Computed values

Q: What does HSE06 hybrid DFT give for W adatom on a freestanding 2H-MoS2 monolayer (remark: the same atoms are lower as another defect; such sites, shapes and spins missed their lab check)?
A: The QB(W) at q = +1 is 1.05 e, the net magnetic moment from spin at q = 0 is 0.0 μB, the W–S bond length to the nearest neighbor (q = 0) is 2.29 Å, the out-of-plane height of W above the monolayer's outer atomic plane in the 0 charge state is 0.03 Å, the QB(W) at q = 0 is 0.99 e and the net magnetic moment from spin at q = -1 is 1 μB.

Task: estimate the r2SCAN meta-GGA result for W on Ti's site in Pb2ZrTiO6 (space group R3m).
Answer: Bader charge on W for defect charge state q = +2 3.18 e, Bader charge on W for defect charge state q = +1 2.89 e and Bader charge on W for defect charge state q = 0 2.65 e

Task: estimate the r2SCAN meta-GGA result for the point defect W_i in ceria (CeO2) (space group Fm-3m).
Answer: Bader charge on W for defect charge state q = +6 2.97 e, Bader charge on W for defect charge state q = +4 2.44 e, Bader charge on W for defect charge state q = +3 2.22 e and Bader charge on W for defect charge state q = +2 1.99 e

Task: estimate the r2SCAN meta-GGA result for the point defect W_Y in Al5Y3O12 garnet.
Answer: Bader charge on W for defect charge state q = +3 3.14 e, Bader charge on W for defect charge state q = +2 2.79 e, Bader charge on W for defect charge state q = +1 2.42 e, Bader charge on W for defect charge state q = 0 1.96 e and Bader charge on W for defect charge state q = -1 1.47 e

Q: What does r2SCAN meta-GGA give for the point defect W_Si in GeSi3 (space group P-4m2) (an ordered alloy, on the 1c site with 4 Si neighbours at a mean 2.36 Å) (remark: may be far off, from a poor partition)?
A: The Bader charge on W for defect charge state q = 0 is 0.21 e and the Bader charge on W for defect charge state q = -1 is 0.10 e.

Task: estimate the r2SCAN meta-GGA result for the point defect W_i in diamond cubic Si (space group Fd-3m) (remark: may be far off, from a poor partition).
Answer: Bader charge on W for defect charge state q = +2 0.28 e, Bader charge on W for defect charge state q = +1 0.14 e and Bader charge on W for defect charge state q = 0 0.06 e

Task: estimate the r2SCAN meta-GGA result for W on Ge's site in diamond-cubic Ge (space group Fd-3m).
Answer: Bader charge on W for defect charge state q = 0 0.55 e

Q: What does r2SCAN meta-GGA give for interstitial W in zinc-blende AlAs (space group F-43m)?
A: The Bader charge on W for defect charge state q = +3 is 0.38 e, the Bader charge on W for defect charge state q = +2 is 0.04 e, the Bader charge on W for defect charge state q = +1 is -0.31 e and the Bader charge on W for defect charge state q = 0 is -0.66 e.

Task: estimate the r2SCAN meta-GGA result for the point defect W_i in B4C (space group Cm).
Answer: Bader charge on W for defect charge state q = +2 1.20 e, Bader charge on W for defect charge state q = +1 1.16 e, Bader charge on W for defect charge state q = 0 0.99 e, Bader charge on W for defect charge state q = -1 1.01 e, Bader charge on W for defect charge state q = -2 0.85 e and Bader charge on W for defect charge state q = -3 1.10 e

Q: What does r2SCAN+rVV10 give for the point defect W_Zn in zinc-blende ZnTe (remark: this charge state isn't settled)?
A: The Bader charge on W for defect charge state q = +1 is 0.83 e and the Bader charge on W for defect charge state q = 0 is 0.66 e.

Task: estimate the r2SCAN+rVV10 result for the point defect W_i in cubic GaSb.
Answer: Bader charge on W for defect charge state q = +1 0.33 e and Bader charge on W for defect charge state q = 0 0.29 e

Task: estimate the r2SCAN+rVV10 result for interstitial W in As2Se3 (space group C2/m).
Answer: Bader charge on W for defect charge state q = +5 1.40 e, Bader charge on W for defect charge state q = +4 1.32 e, Bader charge on W for defect charge state q = +2 1.19 e, Bader charge on W for defect charge state q = 0 1.08 e and Bader charge on W for defect charge state q = -2 1.15 e

Q: What does HSE06 hybrid DFT give for W on Zr's site in free-standing monolayer 1T-ZrSe2 (remark: such sites, shapes and spins missed their lab check)?
A: The QB(W) at q = 0 is 1.44 e, the net magnetic moment from spin at q = -1 is 3 μB, the W–Se bond length to the nearest neighbor (q = -1) is 2.64 Å and the QB(W) at q = -1 is 1.27 e.

Q: What does r2SCAN+rVV10 give for the point defect W_Mo in α-MoTe2?
A: The Bader charge on W for defect charge state q = 0 is 0.72 e.

Q: What does r2SCAN meta-GGA give for the point defect W_i in m-HfO2?
A: The Bader charge on W for defect charge state q = +6 is 2.98 e, the Bader charge on W for defect charge state q = +5 is 2.67 e, the Bader charge on W for defect charge state q = +3 is 1.98 e, the Bader charge on W for defect charge state q = +2 is 1.63 e, the Bader charge on W for defect charge state q = +1 is 1.22 e and the Bader charge on W for defect charge state q = 0 is 0.88 e.

Task: estimate the r2SCAN+rVV10 result for interstitial W in trigonal Te (space group P3121) (remark: this charge state isn't settled).
Answer: Bader charge on W for defect charge state q = +2 0.77 e and Bader charge on W for defect charge state q = 0 0.69 e

Q: What does r2SCAN meta-GGA give for the point defect W_Si in 4H-SiC (on the 2a site with 4 C neighbours at a mean 1.88 Å)?
A: The Bader charge on W for defect charge state q = +2 is 2.02 e, the Bader charge on W for defect charge state q = +1 is 1.83 e and the Bader charge on W for defect charge state q = 0 is 1.61 e.

Q: What does r2SCAN meta-GGA give for the point defect W_i in zinc-blende CdS (space group F-43m)?
A: The Bader charge on W for defect charge state q = +4 is 1.50 e, the Bader charge on W for defect charge state q = +2 is 1.14 e and the Bader charge on W for defect charge state q = +1 is 0.96 e.

Q: What does r2SCAN meta-GGA give for the point defect W_i in cubic TiSrO3 (space group Pm-3m)?
A: The Bader charge on W for defect charge state q = +6 is 2.93 e, the Bader charge on W for defect charge state q = +5 is 2.64 e, the Bader charge on W for defect charge state q = +4 is 2.24 e and the Bader charge on W for defect charge state q = 0 is 1.04 e.

Q: What does r2SCAN+rVV10 give for the point defect W_Hf in CdI2-type HfS2?
A: The Bader charge on W for defect charge state q = +2 is 1.99 e, the Bader charge on W for defect charge state q = +1 is 1.88 e, the Bader charge on W for defect charge state q = 0 is 1.73 e and the Bader charge on W for defect charge state q = -1 is 1.54 e.

Task: estimate the r2SCAN meta-GGA result for the point defect W_i in tetragonal TiBaO3 (space group P4mm) (remark: the perfect host is probably unstable at 0 K; the guest may have taken a host atom's site; this charge state isn't settled).
Answer: Bader charge on W for defect charge state q = +6 3.07 e, Bader charge on W for defect charge state q = +4 2.89 e and Bader charge on W for defect charge state q = +3 2.64 e

Task: estimate the r2SCAN meta-GGA result for the point defect W_i in ZrHfO4 (space group P-1) (an ordered alloy) (remark: this charge state isn't settled).
Answer: Bader charge on W for defect charge state q = +4 2.40 e

Task: estimate the r2SCAN meta-GGA result for the point defect W_B in BN (space group F-43m).
Answer: Bader charge on W for defect charge state q = +3 2.58 e, Bader charge on W for defect charge state q = +2 2.30 e, Bader charge on W for defect charge state q = +1 1.96 e and Bader charge on W for defect charge state q = 0 1.61 e

Q: What does r2SCAN meta-GGA give for W on Al's site in zinc-blende AlP (space group F-43m) (remark: this charge state isn't settled)?
A: The Bader charge on W for defect charge state q = 0 is 1.04 e and the Bader charge on W for defect charge state q = -1 is 0.88 e.

Q: What does r2SCAN meta-GGA give for the point defect W_i in ferroelectric NbLiO3 (space group R3c)?
A: The Bader charge on W for defect charge state q = 0 is 1.68 e.

Task: estimate the r2SCAN meta-GGA result for the point defect W_Li in ferroelectric TaLiO3.
Answer: Bader charge on W for defect charge state q = +5 3.17 e, Bader charge on W for defect charge state q = +4 2.83 e, Bader charge on W for defect charge state q = +3 2.47 e, Bader charge on W for defect charge state q = +2 2.09 e, Bader charge on W for defect charge state q = +1 1.86 e and Bader charge on W for defect charge state q = -1 1.40 e

Task: estimate the r2SCAN meta-GGA result for interstitial W in CaF2 (space group Fm-3m) (remark: the guest may have taken a host atom's site).
Answer: Bader charge on W for defect charge state q = +5 3.13 e

Task: estimate the r2SCAN meta-GGA result for the point defect W_i in rutile SnO2 (space group P4_2/mnm).
Answer: Bader charge on W for defect charge state q = +4 2.57 e and Bader charge on W for defect charge state q = +3 2.30 e

Task: estimate the r2SCAN meta-GGA result for the point defect W_Y in trigonal YOF.
Answer: Bader charge on W for defect charge state q = -4 0.22 e

Q: What does HSE06 hybrid DFT give for W_Zr defect in a free-standing 1T-ZrS2 monolayer (remark: such sites, shapes and spins missed their lab check)?
A: The QB(W) at q = 0 is 1.74 e, the net magnetic moment from spin at q = -1 is 3 μB, the W–S bond length to the nearest neighbor (q = -1) is 2.51 Å and the QB(W) at q = -1 is 1.54 e.

Task: estimate the r2SCAN+rVV10 result for the point defect W_In in zinc-blende InAs.
Answer: Bader charge on W for defect charge state q = +1 1.00 e

Task: estimate the r2SCAN meta-GGA result for the point defect W_Ti in macedonite (TiPbO3).
Answer: Bader charge on W for defect charge state q = +2 3.11 e